First-principles data

r2SCAN gives Co3Pd2Ni3 in P3m1 a mean density of states in a window of roughly ±0.4 eV centred on EF of 1.012 states/eV per atom, a spin polarization near the Fermi level of -70.25 % and a largest single-site spin moment (m_max) of 2.082 μ_B. PBEsol gives TiRuSi in P-62m (remark: doubtful: the average over energy may be far from the value at the Fermi level itself, and can even change the other way) a mean density of states in a window of roughly ±0.4 eV centred on EF of 0.714 states/eV per atom. r2SCAN predicts that Au substituting for Pd in Ti6PdIn in Pm-3 (1 in 4) has a mean density of states in a window of roughly ±0.4 eV centred on EF of 1.133 states/eV per atom. r2SCAN gives PdIn6 in P4/mmm a mean density of states in a window of roughly ±0.4 eV centred on EF of 0.429 states/eV per atom. r2SCAN predicts that an aluminum-on-cobalt substitution in CoAu2AgIn in P3m1 (1/6 substitution) has a mean density of states in a window of roughly ±0.4 eV centred on EF of 0.434 states/eV per atom, a spin polarization near the Fermi level of -27.98 % and a largest single-site spin moment (m_max) of 1.988 μ_B. r2SCAN predicts that Ir2PdSi2 in P4/mbm has a mean density of states in a window of roughly ±0.4 eV centred on EF of 0.321 states/eV per atom. TPSS gives Nb5Ru3 in Cmmm a mean density of states in a window of roughly ±0.4 eV centred on EF of 0.842 states/eV per atom. r2SCAN+rVV10 predicts that a palladium-on-nickel substitution in TaNi4Cu in F-43m (1/16 substitution) has a mean density of states in a window of roughly ±0.4 eV centred on EF of 0.677 states/eV per atom. SCAN+rVV10 predicts that a germanium-on-gallium substitution (12-fold site) in HfIrGa5 in P4/mmm (5% Ge doping) has a mean density of states in a window of roughly ±0.4 eV centred on EF of 0.342 states/eV per atom. r2SCAN+SOC predicts that neutral tungsten on the molybdenum site in W7Mo in Im-3m (32 atoms per supercell) has a mean density of states in a window of roughly ±0.4 eV centred on EF of 0.412 states/eV per atom. r2SCAN+rVV10 predicts that an oxygen-on-sulfur substitution in Ti7As2S2 in Imm2 (1/6 substitution) has a mean density of states in a window of roughly ±0.4 eV centred on EF of 0.614 states/eV per atom. PBEsol gives a silver-on-gold substitution in Au2In3 in P-3m1 (8.33% Ag doping) (remark: doubtful) a mean density of states in a window of roughly ±0.4 eV centred on EF of 0.377 states/eV per atom. rev-vdW-DF2 predicts that TaMo2Se4S2 in Cm has a mean density of states in a window of roughly ±0.4 eV centred on EF of 0.381 states/eV per atom and a mixing energy relative to TaMo2Se6 and TaMo2S6 in the Cm structure of -2.921 meV/atom. r2SCAN+rVV10 predicts that a magnesium-on-silicon substitution in A15 trichromium silicide (1/8 substitution) has a mean density of states in a window of roughly ±0.4 eV centred on EF of 0.640 states/eV per atom. PBEsol gives Ra2CuPoO6 in Fm-3m a mean density of states in a window of roughly ±0.4 eV centred on EF of 0.330 states/eV per atom. v2-sregTM gives a neutral oxygen vacancy defect (next to 1 Ta) in NaBa3Ta2O9 in P-3m1 (45 atoms per supercell) a mean density of states in a window of roughly ±0.4 eV centred on EF of 0.514 states/eV per atom. r2SCAN+SOC gives Ba2Ag4Sn3Bi in P-4m2 a mean density of states in a window of roughly ±0.4 eV centred on EF of 0.439 states/eV per atom. r2SCAN predicts that a lead-on-arsenic substitution in BaLaNi2As2 in P-3m1 (1/8 substitution) has a mean density of states in a window of roughly ±0.4 eV centred on EF of 0.684 states/eV per atom. r2SCAN predicts that neutral lanthanum on the zinc site (8-fold site) in La2Au3Zn6 in P31m (33 atoms per supercell) has a mean density of states in a window of roughly ±0.4 eV centred on EF of 0.534 states/eV per atom. HISS+SOC predicts that a zinc-on-titanium substitution in titanium disilicide in P3212 (1/9 substitution) (remark: doubtful: the average over energy may be far from the value at the Fermi level itself, and can even change the other way) has a mean density of states in a window of roughly ±0.4 eV centred on EF of 0.266 states/eV per atom. r2SCAN gives Sc2Ti2Ni8AlGa3 in Cm a mean density of states in a window of roughly ±0.4 eV centred on EF of 0.659 states/eV per atom and a mixing energy relative to ScTiNi4Al2 and ScTiNi4Ga2 in the P-6m2 structure of -0.413 meV/atom. r2SCAN+SOC predicts that PdIn2 in I4/mcm has a mean density of states in a window of roughly ±0.4 eV centred on EF of 0.399 states/eV per atom. LDA gives a neutral copper vacancy defect (next to 11 Cu and 1 Sb) in Cu8Sb in I4/mmm (27 atoms per supercell) a mean density of states in a window of roughly ±0.4 eV centred on EF of 0.294 states/eV per atom. r2SCAN predicts that neutral iron on the palladium site (site 4 of 5) in NbFePd14 in P4/mmm (32 atoms per supercell) has a mean density of states in a window of roughly ±0.4 eV centred on EF of 0.821 states/eV per atom, a spin polarization near the Fermi level of -15.17 %, a total magnetization of the cell of 12.5 μ_B and a largest single-site spin moment (m_max) of 3.571 μ_B.